Computed values

With HSE, we obtain for Li2S (P63mc) a calculated band gap of 4.57 eV.
With r2SCAN0, we obtain for CdF6Sn (R-3) a calculated band gap of 7.63 eV.
Calculations on Cs2TlRhF6 (Fm-3m) with HSE yield a calculated band gap of 4.34 eV.
Calculations on ordered MnSe0.5S0.5 (P-6m2) with HSE yield a calculated band gap of 2.24 eV.
With r²SCAN, we obtain for HfNi4Si2 (P42/mnm) a calculated band gap of 0.00 eV.
With HSE, we obtain for Li2O4RbTa (Ama2) a calculated band gap of 5.84 eV.
Calculations on Ag3AsSe3 (R3c) with HSE yield a calculated band gap of 1.38 eV.
With r2SCAN0, we obtain for rock-salt LiCl (Fm-3m) a calculated band gap of 9.12 eV. As measured, it has a band gap of 9.4 eV (rock salt, mostly low-temperature values).
Calculations on AgBiCl6Cs2 double perovskite (Fm-3m) with HSE yield a calculated band gap of 2.76 eV. Measurements on it find a band gap of 2.77 eV (elpasolite (double perovskite), powder, indirect).
Calculations on AlF6Tl3 (Fm-3m) with HSE yield a calculated band gap of 4.65 eV.
With HSE, we obtain for rocksaline MgN2W a calculated band gap of 1.59 eV.
With r2SCANh, we obtain for CrF2 (Pbam) a calculated band gap of 3.72 eV.
With HSE, we obtain for PdI3Cl (Cc) a calculated band gap of 0.55 eV.
With r2SCAN+U, we obtain for Fe4K13O17 (P1) a calculated band gap of 0.48 eV.
Calculations on Ba2FeO6Os (R-3m) with r²SCAN yield a calculated band gap of 0.73 eV.
Calculations on NO3PSi (R3) with DD-r2SCANH yield a calculated band gap of 9.46 eV.